First-principles data

KNaMg2P2 (P4mm), neutral P vacancy (site 1 of 2), 24-atom cell, from the pure elements; PBEsol+D3(BJ) (remark: doubtful: it includes the strain energy of another functional's geometry); defect formation energy: 3.51 eV
Sr5Al6 (P-6m2), neutral Sr vacancy (14-fold site), 33-atom cell; HISS; density of states within about 0.4 eV of the Fermi level: 0.533 states/eV per atom
(112̄0) rhombohedral Cd₄HgS₂Se₃ surface (R3m, no. 160), 4.2 Å thin film; BLYP; electron affinity: 3.53 eV
orthorhombic Ga₃Al₃PSb₅ (Pmm2, no. 25), tin substituting for antimony (SnSb) (site 4 of 5), 1 out of 10; r2SCAN+rVV10 (remark: doubtful); net spin moment of the cell: 0.111 μB; largest spin moment on one atom: 0.018 μB
orthorhombic GaAl₄P₄As (Imm2, no. 44); LDA (remark: doubtful: it includes the strain energy of another functional's geometry); energy of formation: -0.54 eV/atom
(100) orthorhombic Al₂BP₃ surface (Imm2, no. 44), 3.6 Å thin film; HSE12s; electron affinity: 3.68 eV
orthorhombic TaW₅Mo₂ (Pbam, no. 55), neutral vacant tungsten site (VW) (site 3 of 3), relative to the pure elements, supercell of 32 atoms; PBEsol (remark: doubtful); defect formation energy: 3.75 eV
monoclinic In₆Ga₂As₅Sb₃ (Cm, no. 8), phosphorus substituting for antimony (PSb) (site 2 of 3), 1 out of 6; r2SCAN; substitution energy: -0.03 eV